Computed values

At the PBEsol on HSE06 geometries level, the model's 57 O atoms bonded to two Si in the amorphous SiO2 in a stack of interface model of orthorhombic HfO2(100) on a-SiO2 (remark: atoms' shifts narrowly missed their lab check; one small model of the interface; includes this model's interface dipole) shows a mean initial-state O 1s binding-energy shift (relative to the mean line inside the orthorhombic HfO2) of 0.07 eV, a lowest initial-state O 1s binding-energy shift (relative to the mean line inside the orthorhombic HfO2) of -0.37 eV and a highest initial-state O 1s binding-energy shift (relative to the mean line inside the orthorhombic HfO2) of 0.58 eV.